{"compound": "Al3 Ni1 Zr2", "space_group": "R-3m", "method": "DFT-r2SCAN", "enthalpy of formation [eV per atom]": -0.63}
{"compound": "Er1 Rb1 S2", "space_group": "R-3m", "method": "DFT-r2SCAN", "r2SCAN high-frequency relative permittivity": 4.49}
{"compound": "Ag1 As1 Ga2 Se2", "space_group": "I-4m2", "method": "r²SCAN+rVV10", "compression modulus [GPa]": 64}
{"compound": "(3 1 1) spinel ZnGa2O4 surface", "method": "DFT-r2SCAN", "remark": "may be polar", "surface energy σ [J m-2]": 1.56}
{"compound": "Ag1 F6 Mn1", "space_group": "P-1", "method": "derived from the RPA on the spins' coupling (on r²SCAN+U's orbitals)", "E_FM − E_AFM for the lowest antiparallel configuration (RPA) [meV per magnetic atom]": 13}
{"compound": "(2 1 1) Ir1 Nb3 surface", "space_group": "Pm-3n", "method": "DFT-r2SCAN", "work function φ [eV]": 4.00}
{"compound": "Mg2 O4 Ru1", "space_group": "P4122", "system": "u: 6.0, double counting: following, bands: r2scan, kelvin: 600", "method": "r²SCAN+DMFT at 600 K with U = 6 eV", "proportion of states on the magnetic ions at the poorer edge of the DMFT band gap, defined as 0 if the gap is absent or set by a broad band [%]": 0.00}
{"compound": "Al2 B1 Fe6", "space_group": "P-62m", "method": "DFT-r2SCAN", "enthalpy of formation [eV per atom]": -0.17}
{"compound": "La2NiGa", "space_group": "P21/m", "method": "DFT-r2SCAN", "mean atomic volume [Å³/atom]": 25.0}
{"compound": "Mg1 Ni2 O3", "space_group": "P-3m1", "method": "DFT-r2SCAN", "largest atomic magnetic moment [μ_B]": 1.61, "magnetization [T]": 0.00, "energy by which FM order is favored over the best competing order [meV per magnetic atom]": -87}
{"compound": "Ga2 P1 Sb1", "space_group": "I-42d", "method": "r²SCAN+rVV10", "total magnetic moment per atom [Bohr magnetons per atom]": 0.00}
{"compound": "In1 O6 Y3", "space_group": "R-3", "method": "DFT-r2SCAN", "G-modulus [GPa]": 62, "elastic modulus (E) [GPa]": 163}